Simulation summary

- MgGa2SnN4 in Pm, As substituting for N (next to 3 Ga and 1 Mg), 1 in 16: HSE06 hybrid DFT theoretical max. energy gap near EF 1.614 eV, theoretical E_LUMO − E_HOMO 1.614 eV